Simulation summary

formula, space group, system, method, result
CrCuGa₂Ir₂Ti₂, P4̄m2, "uniaxially strained by +1.5% along [100], zero transverse strain", PBEsol+DMFT, largest persistent d-electron local moment in the paramagnet 1.510 μ_B; largest instantaneous d-shell magnetic moment 2.418 μ_B; mass enhancement factor 2.214
B₂C₂Lu, P4/mbm, under +1.5% shear between [110] and [001], DFT-r2SCAN, mean nearest-neighbor separation 1.733 angstrom; minimum first-shell coordination distance d_min of Lu 2.614 angstrom; longest Lu bond length in the first coordination shell 2.708 angstrom
Ag₃La₄Pd, Pmm2, -1.5% equibiaxial strain in (001), SevenNet-l3i5 (machine-learned potential), strain-induced change in total energy 1.697 meV per atom; ⟨σ∥⟩ (tension positive) -0.643 GPa
Cu₂GeMnS₄, I4̄2m, +1% equibiaxial strain in (001), PBEsol+DMFT, largest persistent d-electron local moment in the paramagnet 4.766 μ_B; largest instantaneous d-shell magnetic moment 4.792 μ_B